DFT results

Compound, Symmetry, System, Method, Remark, Electronic density of states near the Fermi level (within about 0.4 eV) [states/eV per atom], Spin polarization near E_F [%], Maximum site-projected spin moment [μ_B]
W2TiReS8, P3m1, "ε = +2% along [11-20], all other strain components zero", PBEsol, doubtful, 0.292, 10.38, 0.303